Relaxed structures from a DFT study of C on In's site at the In core of the 90° Shockley partial in InP (F-43m)

They can include metastable forms and reference structures, such as a clean host or a free molecule. Learned potentials proposed many of the starting structures, and made any amorphous part.

The defect in the dipole's cell (CIn287P288, net moment 1 μB), relaxed in r2SCAN:
576
Lattice="20.4103 -20.5032 0.021 22.9027 20.5032 -0.0398 0 0 16.707" pbc="T T T"
P 11.42 -10.654 0.015
P 28.303 -7.263 0.001
In 30.705 -6.438 0.027
P 30.783 -3.87 0.01
P 37.694 -3.933 0
In 3.968 -2.976 0.004
In 1.122 0.435 0.001
P 36.879 2.942 -0.008
P 22.062 2.992 -0.008
In 24.479 3.868 -0.014
P 17.377 6.301 0.027
P 24.596 6.425 -0.002
P 31.884 6.367 0.037
In 19.77 7.211 0.004
In 27.017 7.273 0
In 34.307 7.264 -0.011
P 12.655 9.768 -0.006
P 19.816 9.779 0.011
P 27.057 9.836 -0.006
In 15.044 10.615 0.039
In 22.211 10.669 -0.007
In 29.477 10.701 0.003
P 22.175 13.234 -0.013
P 29.453 13.267 -0.02
In 17.392 14.021 -0.001
In 24.58 14.1 -0.023
In 19.639 17.495 -0.032
P 3.549 -0.437 0.068
In 8.369 0.435 0.068
In 17.283 3.716 0.053
In 31.866 3.787 0.112
P 15.008 13.165 0.092
In 33.185 -3.09 0.29
P 14.895 2.668 0.267
P 33.933 -0.616 0.902
C 14.493 1.071 1.008
In 12.293 0.726 1.511
P 36.007 -0.627 1.743
P 12.718 -3.7 1.898
In 15.16 -2.721 1.908
P 15.601 -0.044 1.869
In 12.672 -6.283 2.007
P 30.05 -0.498 2.005
P 22.924 -0.42 2.042
In 18.141 0.513 1.992
In 25.369 0.451 1.987
In 40.854 0.455 2.037
P 11.418 3.084 2.041
In 6.761 3.902 2.047
In 9.064 7.288 2.044
In 23.228 17.517 2.047
P 22.85 20.064 2.044
P 17.627 -17.499 2.087
In 20.038 -16.637 2.092
P 19.911 -14.082 2.087
P 27.083 -14.055 2.074
In 15.031 -13.249 2.092
In 22.32 -13.233 2.09
P 15.036 -10.668 2.082
P 22.285 -10.676 2.08
P 29.449 -10.675 2.085
In 31.864 -9.912 2.095
In 17.458 -9.789 2.082
In 24.686 -9.817 2.088
In 10.215 -9.748 2.107
P 31.849 -7.371 2.096
P 24.721 -7.261 2.08
P 10.231 -7.16 2.09
P 17.51 -7.216 2.072
In 19.944 -6.386 2.075
In 27.121 -6.42 2.085
P 27.227 -3.861 2.072
P 5.236 -3.802 2.101
P 20.094 -3.829 2.075
In 36.516 -3.141 2.103
In 22.519 -2.962 2.068
In 29.624 -3.041 2.094
In 7.662 -2.9 2.127
In 4.823 0.437 2.118
P 4.399 2.981 2.074
P 18.526 3.025 2.139
P 25.703 2.997 2.062
In 35.546 3.73 2.078
In 28.159 3.828 2.073
In 20.921 3.876 2.09
P 35.509 6.329 2.065
P 20.999 6.425 2.095
P 28.242 6.397 2.082
P 13.847 6.504 2.108
In 30.676 7.248 2.129
In 16.261 7.255 2.105
In 23.401 7.291 2.085
P 16.251 9.8 2.123
P 23.436 9.848 2.085
P 30.707 9.831 2.091
In 18.638 10.658 2.097
In 25.847 10.708 2.08
P 18.588 13.212 2.097
P 25.817 13.269 2.069
In 20.973 14.087 2.076
In 28.235 14.14 2.071
P 20.841 16.645 2.057
In 34.228 -6.545 2.227
P 7.292 -0.357 2.234
P 33.034 2.888 2.249
In 13.769 3.991 2.165
P 34.168 -4.005 2.411
In 32.352 0.419 2.65
P 12.369 -0.408 3.858
In 28.826 0.428 4.038
In 37.089 0.433 3.993
P 13.861 -7.151 4.13
In 16.287 -6.254 4.112
P 16.365 -3.65 4.056
In 11.641 -2.871 4.069
In 18.869 -2.935 4.134
P 19.239 -0.394 4.128
P 26.439 -0.436 4.121
P 39.57 -0.432 4.056
In 1.151 0.442 4.145
In 21.709 0.445 4.125
P 36.851 2.977 4.147
In 39.291 3.849 4.127
P 10.254 6.49 4.138
P 24.445 16.659 4.139
In 19.641 17.531 4.133
P 21.23 -17.511 4.179
In 23.632 -16.655 4.185
P 16.277 -14.093 4.173
P 23.508 -14.1 4.179
In 18.696 -13.228 4.172
In 25.902 -13.246 4.181
P 11.425 -10.663 4.186
P 18.674 -10.665 4.16
P 25.855 -10.694 4.176
In 28.252 -9.868 4.178
In 21.092 -9.819 4.168
In 13.838 -9.741 4.159
P 21.139 -7.26 4.158
P 28.251 -7.327 4.177
In 30.666 -6.599 4.192
In 23.546 -6.397 4.165
In 9.033 -6.226 4.186
P 30.645 -4.074 4.167
P 37.706 -3.902 4.205
P 23.686 -3.841 4.154
P 9.068 -3.619 4.192
In 3.947 -2.978 4.179
In 26.091 -2.984 4.158
P 3.562 -0.433 4.163
P 29.356 2.949 4.183
P 14.923 3.032 4.217
P 22.082 2.99 4.172
P 7.874 3.11 4.161
In 17.316 3.863 4.213
In 24.501 3.859 4.157
In 10.258 3.951 4.153
P 17.413 6.415 4.208
P 24.611 6.423 4.165
P 31.881 6.359 4.241
In 12.649 7.295 4.205
In 19.81 7.262 4.19
In 27.031 7.286 4.166
In 34.311 7.251 4.159
P 12.643 9.832 4.191
P 19.832 9.817 4.186
P 27.079 9.856 4.163
In 15.055 10.609 4.22
In 22.227 10.687 4.176
In 29.502 10.741 4.171
P 22.179 13.244 4.165
P 29.511 13.323 4.154
In 17.397 14.044 4.191
In 24.582 14.103 4.156
In 14.726 0.471 4.263
In 31.85 3.779 4.331
P 15.03 13.15 4.269
In 8.368 0.592 4.388
In 32.929 -3.126 4.49
P 32.252 -0.635 5.128
In 10.86 0.603 5.638
P 30.172 -0.636 5.949
P 36.127 -0.498 6.139
In 40.828 0.441 6.145
P 15.052 -10.638 6.242
In 17.47 -9.766 6.231
P 17.505 -7.196 6.19
In 19.941 -6.38 6.232
In 12.669 -6.284 6.247
P 20.084 -3.823 6.21
P 12.739 -3.7 6.249
In 29.589 -3.133 6.243
In 22.513 -2.963 6.234
P 22.906 -0.421 6.213
In 25.326 0.464 6.223
P 11.44 3.046 6.202
In 28.125 3.857 6.244
P 35.558 6.414 6.25
In 9.065 7.282 6.241
P 25.805 13.25 6.243
In 28.22 14.112 6.237
P 20.838 16.662 6.226
In 23.228 17.532 6.225
P 22.862 20.084 6.19
P 17.602 -17.509 6.259
In 20.021 -16.65 6.265
P 19.902 -14.09 6.263
P 27.082 -14.06 6.285
In 15.073 -13.207 6.261
In 22.313 -13.243 6.268
P 22.278 -10.684 6.26
P 29.451 -10.675 6.272
In 31.856 -9.879 6.311
In 10.217 -9.758 6.274
In 24.678 -9.825 6.262
P 24.709 -7.271 6.258
P 31.848 -7.339 6.309
P 10.232 -7.172 6.269
In 27.112 -6.448 6.268
P 27.192 -3.893 6.259
P 5.204 -3.838 6.259
In 36.509 -3.047 6.278
In 7.615 -2.915 6.26
In 15.244 -2.895 6.255
P 6.999 -0.427 6.318
In 4.63 0.431 6.299
In 18.135 0.446 6.29
P 4.379 2.989 6.264
P 18.494 2.99 6.286
P 25.685 3.006 6.255
In 6.753 3.893 6.274
In 13.817 3.898 6.314
In 20.898 3.851 6.26
In 35.639 3.852 6.278
P 13.833 6.445 6.283
P 21.005 6.41 6.272
P 28.23 6.418 6.262
In 16.232 7.262 6.299
In 23.408 7.275 6.257
In 30.662 7.272 6.304
P 16.245 9.808 6.313
P 23.436 9.835 6.26
P 30.701 9.846 6.266
In 18.639 10.657 6.275
In 25.847 10.69 6.253
P 18.597 13.208 6.272
In 20.976 14.103 6.251
In 34.241 -6.533 6.374
P 15.687 -0.368 6.429
P 33.219 2.943 6.431
P 34.194 -3.987 6.488
In 33.845 0.465 6.822
P 10.585 -0.431 8.011
P 26.621 -0.424 8.242
In 29.113 0.437 8.186
In 37.365 0.408 8.173
In 18.698 -13.214 8.348
P 18.664 -10.649 8.329
In 13.841 -9.79 8.34
In 21.085 -9.809 8.342
P 13.893 -7.222 8.307
P 21.127 -7.247 8.328
In 16.334 -6.387 8.318
In 23.539 -6.388 8.34
P 16.484 -3.838 8.291
P 23.684 -3.825 8.327
In 18.927 -2.98 8.323
In 26.093 -2.954 8.334
In 11.274 -2.9 8.25
P 19.378 -0.449 8.315
P 39.756 -0.445 8.282
In 21.774 0.447 8.315
P 36.88 2.942 8.345
P 7.932 2.982 8.336
P 29.386 2.978 8.313
In 10.29 3.895 8.298
In 24.488 3.871 8.345
In 39.295 3.862 8.323
P 10.254 6.443 8.321
In 34.305 7.258 8.343
P 27.054 9.832 8.348
In 22.239 10.7 8.349
P 22.185 13.258 8.341
P 29.441 13.253 8.335
In 24.59 14.112 8.332
P 24.456 16.669 8.314
In 19.643 17.501 8.323
P 21.217 -17.511 8.358
In 23.615 -16.65 8.368
P 16.279 -14.08 8.355
P 23.511 -14.09 8.36
In 25.897 -13.199 8.361
P 11.415 -10.662 8.368
P 25.874 -10.649 8.355
In 28.28 -9.819 8.36
P 28.305 -7.264 8.36
In 8.952 -6.361 8.362
In 30.71 -6.448 8.395
P 30.786 -3.877 8.37
P 37.697 -3.925 8.356
P 8.854 -3.807 8.359
In 3.966 -2.972 8.357
P 3.54 -0.434 8.423
In 1.115 0.437 8.358
In 8.198 0.407 8.391
P 22.074 2.995 8.353
P 15.011 3.121 8.397
In 17.386 3.908 8.381
P 24.6 6.426 8.353
P 31.88 6.364 8.39
P 17.446 6.451 8.378
In 12.653 7.255 8.377
In 19.835 7.289 8.362
In 27.02 7.271 8.355
P 12.65 9.795 8.367
P 19.844 9.84 8.366
In 15.044 10.629 8.404
In 29.473 10.691 8.358
In 17.395 14.03 8.356
In 14.544 0.61 8.543
In 31.863 3.784 8.465
P 15.009 13.178 8.451
In 33.187 -3.094 8.646
P 33.934 -0.619 9.256
In 12.061 0.59 9.811
P 36.007 -0.629 10.098
P 12.758 -3.719 10.26
In 25.386 0.45 10.339
P 17.627 -17.499 10.443
In 20.037 -16.633 10.449
P 19.907 -14.076 10.439
P 27.087 -14.063 10.434
In 15.029 -13.257 10.445
In 22.317 -13.23 10.445
P 15.034 -10.678 10.435
P 22.278 -10.671 10.432
P 29.452 -10.681 10.445
In 17.461 -9.812 10.431
In 24.68 -9.812 10.441
P 24.712 -7.256 10.43
P 10.232 -7.173 10.446
P 17.513 -7.248 10.425
In 19.94 -6.398 10.425
In 27.114 -6.416 10.438
In 12.674 -6.293 10.366
P 27.22 -3.857 10.423
P 20.099 -3.841 10.421
In 22.52 -2.961 10.418
In 29.619 -3.041 10.447
In 15.29 -2.934 10.37
P 15.923 -0.455 10.412
P 30.042 -0.497 10.355
P 22.95 -0.422 10.399
In 18.289 0.419 10.434
In 40.86 0.455 10.399
P 4.393 2.98 10.429
P 11.428 3.031 10.38
P 25.702 2.998 10.424
In 35.544 3.726 10.432
In 28.157 3.828 10.429
In 6.759 3.891 10.403
In 20.895 3.853 10.448
P 35.506 6.323 10.419
P 28.24 6.396 10.439
In 9.07 7.281 10.403
In 23.402 7.283 10.444
P 23.436 9.843 10.44
P 30.704 9.825 10.447
In 25.846 10.702 10.436
P 25.812 13.264 10.425
In 20.973 14.09 10.433
In 28.228 14.132 10.427
P 20.841 16.648 10.413
In 23.229 17.519 10.403
P 22.859 20.068 10.41
In 31.872 -9.933 10.489
In 10.214 -9.757 10.463
P 31.852 -7.387 10.468
P 5.223 -3.812 10.455
In 36.516 -3.143 10.46
In 7.648 -2.916 10.486
In 4.795 0.434 10.489
P 18.506 2.979 10.463
In 13.791 3.928 10.473
P 21.004 6.411 10.45
P 13.844 6.461 10.478
In 30.674 7.244 10.485
In 16.247 7.256 10.471
P 16.246 9.803 10.485
In 18.635 10.662 10.457
P 18.587 13.215 10.454
In 34.227 -6.55 10.59
P 7.248 -0.377 10.61
P 33.032 2.885 10.603
P 34.169 -4.008 10.769
In 32.347 0.416 11
P 12.368 -0.435 12.174
In 37.088 0.431 12.347
In 11.653 -2.882 12.424
P 39.568 -0.436 12.411
In 28.826 0.429 12.393
P 21.232 -17.511 12.536
In 23.635 -16.657 12.544
P 16.275 -14.095 12.529
P 23.505 -14.101 12.533
In 18.694 -13.229 12.529
In 25.9 -13.248 12.533
P 11.42 -10.673 12.542
P 18.669 -10.668 12.523
P 25.849 -10.694 12.528
In 28.246 -9.868 12.53
In 13.833 -9.757 12.514
In 21.086 -9.818 12.523
P 21.132 -7.259 12.516
P 28.245 -7.326 12.528
P 13.861 -7.176 12.487
In 30.66 -6.597 12.548
In 23.538 -6.394 12.519
In 16.31 -6.349 12.511
In 9.032 -6.231 12.538
P 30.64 -4.072 12.52
P 16.433 -3.796 12.505
P 23.68 -3.838 12.511
P 9.069 -3.629 12.54
In 3.944 -2.981 12.535
In 18.894 -2.961 12.499
In 26.085 -2.98 12.512
P 26.439 -0.434 12.482
In 1.163 0.441 12.518
In 21.785 0.437 12.518
P 14.931 2.909 12.519
P 29.355 2.949 12.538
P 22.069 2.989 12.537
P 36.85 2.975 12.502
P 7.883 3.083 12.509
In 17.299 3.815 12.55
In 39.29 3.848 12.483
In 10.264 3.937 12.465
In 24.487 3.858 12.517
P 24.607 6.421 12.527
P 10.261 6.474 12.495
In 19.794 7.243 12.536
In 34.309 7.244 12.514
In 27.027 7.283 12.524
P 19.825 9.8 12.539
P 27.076 9.853 12.52
In 22.219 10.678 12.529
In 29.499 10.737 12.526
P 22.175 13.237 12.52
P 29.509 13.318 12.508
In 24.578 14.099 12.511
P 24.442 16.656 12.495
In 19.638 17.526 12.49
P 37.705 -3.911 12.562
P 3.579 -0.433 12.556
P 19.368 -0.438 12.559
In 14.803 0.31 12.552
P 17.404 6.375 12.554
P 31.878 6.356 12.596
In 12.687 7.19 12.613
P 12.655 9.751 12.572
In 15.049 10.587 12.588
P 15.027 13.131 12.63
In 17.392 14.033 12.55
In 8.392 0.564 12.739
In 31.848 3.776 12.685
In 32.926 -3.127 12.845
P 32.251 -0.635 13.48
In 10.9 0.567 13.969
P 30.172 -0.632 14.303
P 36.124 -0.501 14.491
In 40.825 0.439 14.501
P 11.388 3.019 14.545
P 22.857 20.077 14.549
P 17.603 -17.511 14.614
In 20.022 -16.651 14.621
P 19.899 -14.092 14.62
P 27.082 -14.067 14.635
In 15.072 -13.209 14.617
In 22.31 -13.243 14.621
P 22.273 -10.684 14.614
P 29.448 -10.677 14.62
P 15.052 -10.642 14.601
In 10.219 -9.753 14.628
In 17.474 -9.783 14.611
In 24.673 -9.824 14.613
P 24.704 -7.27 14.61
P 10.24 -7.167 14.62
P 17.518 -7.221 14.601
In 19.946 -6.384 14.603
In 27.106 -6.446 14.619
In 12.679 -6.268 14.595
P 27.188 -3.892 14.612
P 5.208 -3.834 14.612
P 20.093 -3.83 14.594
P 12.772 -3.694 14.595
In 29.583 -3.127 14.593
In 36.506 -3.051 14.631
In 22.517 -2.968 14.602
In 7.62 -2.915 14.606
In 15.279 -2.779 14.588
P 22.938 -0.429 14.614
In 18.009 0.361 14.593
In 25.345 0.463 14.6
P 18.442 2.922 14.638
P 4.395 2.983 14.618
P 25.685 3.007 14.61
In 20.84 3.824 14.62
In 6.77 3.885 14.62
In 28.125 3.859 14.599
In 35.638 3.851 14.632
P 20.981 6.385 14.623
P 28.231 6.419 14.618
P 35.557 6.412 14.605
In 9.062 7.28 14.585
In 23.385 7.262 14.614
P 23.426 9.823 14.614
P 30.703 9.848 14.621
In 18.622 10.621 14.63
In 25.839 10.685 14.608
P 18.589 13.178 14.627
P 25.804 13.247 14.597
In 20.966 14.086 14.606
In 28.221 14.114 14.59
P 20.834 16.649 14.581
In 23.223 17.524 14.581
In 31.858 -9.89 14.654
P 31.846 -7.348 14.658
In 34.237 -6.536 14.727
P 7.083 -0.414 14.735
In 4.693 0.428 14.681
In 13.828 3.577 14.705
P 13.861 6.21 14.68
In 16.208 7.183 14.654
In 30.662 7.274 14.659
P 16.233 9.742 14.67
P 34.191 -3.99 14.841
P 33.219 2.943 14.785
P 15.561 -0.275 14.859
In 33.843 0.466 15.174
P 10.834 -0.351 16.416
In 29.122 0.438 16.547
In 37.362 0.408 16.523
In 11.296 -2.875 16.574
P 39.749 -0.45 16.633
P 26.633 -0.427 16.613
In 10.289 3.921 16.647
P 21.224 -17.513 16.71
In 23.624 -16.653 16.718
P 16.279 -14.08 16.71
P 23.51 -14.093 16.71
In 18.699 -13.219 16.71
In 25.895 -13.199 16.706
P 18.67 -10.655 16.703
P 25.872 -10.649 16.703
In 13.845 -9.777 16.694
In 21.088 -9.811 16.702
In 28.276 -9.818 16.705
P 21.135 -7.251 16.694
P 13.896 -7.206 16.661
In 23.545 -6.392 16.7
In 8.967 -6.338 16.706
In 16.322 -6.325 16.689
P 8.874 -3.777 16.703
P 16.46 -3.763 16.661
P 23.692 -3.831 16.691
In 18.917 -2.957 16.69
In 26.098 -2.956 16.693
P 19.314 -0.424 16.659
In 21.726 0.444 16.674
P 7.945 2.99 16.696
P 29.39 2.979 16.666
In 39.294 3.863 16.676
P 10.256 6.46 16.668
In 12.669 7.224 16.683
P 24.457 16.66 16.667
